When Nb6GaC4 (space group Cmcm) is calculated with r2SCAN, the net magnetization is 0.0 Bohr magnetons per atom.
When orthorhombic SrHfPtAu$_2$ (space group Pnma) is calculated with r2SCAN, the net magnetization is 0.0 Bohr magnetons per atom.
When Li2RhO3 (space group C2/m) is calculated with r2SCAN, the largest hopping integral in the frontier d bands is 0.297 eV, the energy spread of the frontier d-orbital levels is 0.03 eV, the bandwidth W of the frontier d states is 1.60 eV and the dimensionality of the strong-hopping network is 2.
We ran r²SCAN+rVV10 on triclinic In$_4$As$_2$S$_3$ (space group P1) and found that its average volume per atom is 28 Å³ per atom.
When monoclinic Pt$_2$Se (space group P2$_1$/m) is calculated with r²SCAN+rVV10, the formation energy per atom is -0.2 eV per atom.
We ran r2SCAN on monoclinic Cs$_2$Mg$_3$H$_8$ (space group C2/m) and found that its net magnetization is 0.0 Bohr magnetons per atom.
We ran r2SCAN on the (112) surface of OsB (space group I41md) and found that its surface energy per unit area is 3.1 J/m2.
We ran r²SCAN+rVV10 on hexagonal SrMo$_6$Se$_6$ (space group P$\bar{6}$) and found that its incompressibility is 50 GPa.
We ran r2SCAN on Na3NiF6 (space group P21/c) (remark: the magnetic order is undecided) and found that its net magnetization is 0.1 Bohr magnetons per atom.
When rhombohedral NiCr$_2$GeO$_6$ (space group R3) is calculated with r²SCAN+U, the average volume per atom is 10 Å³ per atom.
When trigonal LaHfNbO$_5$ (space group P3) is calculated with r2SCAN, the average volume per atom is 14 Å³ per atom.
We ran r2SCAN on monoclinic Co$_2$Ni$_3$In (space group Cm) and found that its average volume per atom is 13 Å³ per atom.
When monoclinic CrXeF$_6$ (space group P2$_1$/c) is calculated with the RPA on the spins' coupling (on r²SCAN+U's orbitals) (remark: too small to rank the orders), the energy of antiparallel relative to parallel spins in the random phase approximation is -2 meV per magnetic atom.
We ran r2SCAN on a (130) slab of orthorhombic Pr$_3$Lu$_3$CrSbTe (space group Pnnm) and found that its surface energy per unit area is 0.9 J/m2.
When Cu2NbO4F (space group Cmc21) is calculated with r2SCAN, the computed min. direct gap is 1.04 eV.
We ran r2SCAN on Lu2Zn2O5 (space group R-3m) and found that its formation energy per atom is -2.7 eV per atom.
When Zn3O2Se (space group P-62m) is calculated with r²SCAN+rVV10, the computed min. direct gap is 1.26 eV.
We ran r²SCAN+U on monoclinic Zn$_3$VO$_5$ (space group P2$_1$) (remark: the magnetic order is undecided) and found that its maximum magnetic moment on an individual atom is 0.75 μ_B, its J$_s$ is 0.00 T and its lowest energy among non-FM spin configurations, referenced to FM is 0.0 meV per magnetic atom.
When the (110) surface of Cd6GaCr16GeAsS31 (space group Cm) is calculated with r2SCAN (remark: may be polar), the surface energy per unit area is 0.8 J/m2.
When trigonal Sr$_3$RuSb$_3$ (space group P3m1) is calculated with r2SCAN, the net magnetization is 0.0 Bohr magnetons per atom.
We ran r²SCAN+rVV10 on cubic Mn$_2$Sn (space group Fm$\bar{3}$m) and found that its net magnetization is 0.0 Bohr magnetons per atom. When Mn2Sn (P63/mmc) is measured, the saturation moment per atom is 0.9 μB.
When Th2COTe (space group I-4m2) is calculated with HSE06, the computed band-gap energy is 1.5 eV.
When monoclinic Co$_5$TeO$_7$ (space group P2$_1$) is calculated with r²SCAN+U+rVV10, the average volume per atom is 13 Å³ per atom.
We ran r²SCAN+rVV10 on monoclinic Cu$_4$OI$_2$ (space group C2/m) and found that its average volume per atom is 22 Å³ per atom.